DFT results

Crystal; Symmetry; Theory; Result
silver beryllium tin sulfide (Ag2BeSnS4); I-42m; a model fitted to full electron-phonon transport (PBEsol, on bands fitted to HSE06's, with spin-orbit coupling); best power factor with electrons, as a mean over directions, by a model fitted to full matrix elements 6.9 μW/(cm K²)
iridium tantalum oxide (IrTaO4); I41md; HSE06; calculated band gap 2.51 eV